1. orthorhombic Ru3PtAl4 (space group Pmmm): MACE-MPA-0 (machine-learned potential) formation energy per atom -0.82 eV/atom